Q: What does r2SCAN+D3(BJ) give for V₂S₅ (vanadium pentasulfide) (P2₁/m) ([010] axis strained uniaxially by +0.5%)?
A: The d_max from V to its first coordination shell is 2.613 Å.

Task: estimate the r2SCAN meta-GGA result for HfZrV₆Ge₄ (Amm2) (biaxial ε_∥ = -2.4%, (001) plane).
Answer: d_max from V to its first coordination shell 3.211 Å and strain perpendicular to the (001) plane 1.776 %

Q: What does r2SCAN meta-GGA give for CV2 (Pbcn) (at 2.5 GPa)?
A: The d_max from V to its first coordination shell is 2.031 Å and the volume change is -0.945 %.

Q: What does r2SCAN meta-GGA give for Ta7V (Pmmm) (+0.8% biaxial strain in the (100) plane)?
A: The d_max from V to its first coordination shell is 2.847 Å and the strain perpendicular to the (100) plane is -0.921 %.

Q: What does r2SCAN meta-GGA give for V₄Pd₅Pt₃ (C2) (biaxial ε_∥ = +3%, (001) plane)?
A: The d_max from V to its first coordination shell is 2.950 Å and the strain perpendicular to the (001) plane is -3.333 %.

Task: estimate the r2SCAN meta-GGA result for BaV₃O₈ (C2/m) (biaxial ε_∥ = -1%, (001) plane).
Answer: d_max from V to its first coordination shell 1.907 Å and strain perpendicular to the (001) plane 0.711 %